r²SCAN+SOC predicts that the (101) surface of MgZr2Ir3 (space group P4/mmm) (12.4 Å film) has a work function of 3.58 eV.

DFT (r2SCAN) gives a (110) slab of monoclinic Cu$_2$Sn$_4$Sr$_3$ (space group C2/m, monoclinic) (8.5 Å thick layer) a work function of 3.58 eV.

AM05 gives a (11-20)-oriented film of ordered ZrZnGa$_{0.5}$Al$_{0.5}$ (thickness ≈ 8 Å, In substituted for the outermost Al) a work function of 4.07 eV.

DFT (r2SCAN) predicts that the (10-11) surface of Sn4Bi2P (space group R-3m) (11.0 Å film) has a work function of 4.14 eV.

DFT (PBEsol) gives the (11-20) surface of AgZn2Ga (space group R3m) (4.4 Å film) a work function of 4.37 eV.

DFT (LDA) gives a (010)-oriented film of CaN$_6$Zr$_5$ (~15 Å slab cut parallel to the {110} planes of the cubic parent structure) a work function of 3.28 eV.

hybrid DFT (HSE06) gives a (010) slab of orthorhombic CaPd$_2$Sn (space group Pmmn, orthorhombic) (10.2 Å thick layer) a work function of 3.90 eV.

r²SCAN+rVV10 predicts that a (100) slab of tetragonal ordered W$_{0.8}$Mo$_{0.2}$ (space group I4/m, tetragonal) (10.6 Å thick layer) has a work function of 4.35 eV.

HISS gives a (010) slab of monoclinic IrRhW (space group P2$_1$/m, monoclinic) (4.3 Å thick layer) a work function of 5.16 eV.

MS-PBEl gives a (100) slab of tetragonal Au$_2$BiY$_2$ (space group P4/mbm, tetragonal) (11.8 Å thick layer) a work function of 3.50 eV.

DFT (r2SCAN) predicts that the (110) surface of Hf2TaRu (space group P4/mmm) (9.1 Å film) has a work function of 4.26 eV.

DFT (PBEsol) predicts that a (110) slab of tetragonal ordered LaIn$_{0.5}$Ga$_{0.5}$ (space group P4/mmm, tetragonal) (5.4 Å thick layer) has a work function of 2.89 eV.

SG4 predicts that a (110) slab of tetragonal NiSc$_3$Zn$_2$ (space group P4/mmm, tetragonal) (9.1 Å thick layer) has a work function of 3.62 eV.

MS1 gives $\mathrm{As_{S}}$ (site 2 of 3) in a sheet of ordered W$_{0.5}$Mo$_{0.5}$S$_{1.5}$Se$_{0.5}$ (doped with 16.7% arsenic) (remark: doubtful) a work function of 5.55 eV.

hybrid DFT (HSE06) predicts that a (110) slab of tetragonal Al$_5$Ir$_4$Rh (space group P4/mmm, tetragonal) (8.5 Å thick layer) (remark: doubtful) has a work function of 5.12 eV.

DFT (PBEsol) predicts that a (0001)-oriented film of CoNi$_2$ (roughly 12 Å in thickness, a {111} face of the cubic parent, outermost nickel substituted with copper) has a work function of 5.06 eV.

DFT (r2SCAN) predicts that a (001) slab of tetragonal Co$_2$Ni (space group I4$_1$/amd, tetragonal) (15.5 Å thick layer) has a work function of 4.60 eV.

r²SCAN+D3(BJ) predicts that a (110) slab of CrB-type GeY (11.8 Å thick layer) has a work function of 2.34 eV.

DFT (PBEsol) predicts that the (001) surface of HfCo4Ge6 (space group I-42m) (12.8 Å film) has a work function of 4.98 eV.

SOGGA predicts that a (100) slab of NiAs-type IrSn (space group P6$_3$/mmc, hexagonal) (10.0 Å thick layer) has a work function of 4.69 eV.

DFT (PBEsol) predicts that the (010) surface of Sr3Al2Sn4 (space group C2/m) (6.8 Å film) has a work function of 3.45 eV.

mBEEF gives a (100) slab of tetragonal AuHfTa (space group P4/nmm, tetragonal) (8.6 Å thick layer) a work function of 3.84 eV.

PBEsol+SOC predicts that a (110) slab of tetragonal CrO$_4$Pr (space group I4$_1$/amd, tetragonal) (5.1 Å thick layer) has a work function of 4.67 eV.

r²SCAN+D3(BJ)-ATM predicts that the (110) surface of Ti2TaNb8 (space group C2/m) (8.6 Å film) has a work function of 3.76 eV.

optB88-vdW gives the (010) surface of LaIrAl (space group Pnma) (8.5 Å film) a work function of 3.13 eV.

DFT (PBEsol) gives a (100) slab of tetragonal Ge$_2$Rh$_2$Sm (space group I4/mmm, tetragonal) (8.2 Å thick layer) a work function of 4.06 eV.

DFT (LDA) predicts that the (001) surface of NpS (space group Fm-3m) (8.1 Å film) (remark: doubtful: the cell isn't fully relaxed) has a work function of 3.13 eV.

DFT (r2SCAN) predicts that the (11-20) surface of Zr3NbN4 (space group R-3m) (4.8 Å film) has a work function of 3.20 eV.

DFT (r2SCAN) gives a (100) slab of tetragonal AlPd$_2$ScSr (space group I-4m2, tetragonal) (8.5 Å thick layer) a work function of 3.31 eV.

HSEsol gives a (101) slab of tetragonal Co$_3$Si (space group I4/mcm, tetragonal) (4.0 Å thick layer) (remark: doubtful) a work function of 4.52 eV.

r²SCAN+rVV10 predicts that a (110) slab of orthorhombic Al$_2$LuNi (space group Cmcm, orthorhombic) (11.1 Å thick layer) has a work function of 4.65 eV.

DFT (PBEsol) gives a (100) slab of orthorhombic La$_2$Se$_5$Sn (space group Pbam, orthorhombic) (12.1 Å thick layer) (remark: doubtful) a work function of 5.25 eV.